DFT results

| Crystal | Case | Theory | Remark | d_TS(In–O) of the bond formed in the reaction [Å] | d_TS(C–Hf) of the bond formed in the reaction [Å] | In-C interatomic distance at the TS geometry (min. of 5 bonds broken in the reaction) [Å] | Longest of the 5 scissile In–C bond lengths in the TS geometry [Å] | Lower limit on the imaginary-mode wavenumber at the TS [cm⁻¹] |
|---|---|---|---|---|---|---|---|---|
| amorphous HfO2 film surface with an areal OH density of 6.7/nm² | reaction InCp → In* + C5H5* (InCp = (cyclopentadienyl)indium), 1.19 nm² cell | r2SCAN+rVV10 | one patch of a glass that a learned potential made | 2.55 | 2.66 | 2.85 | 4.18 | 26 |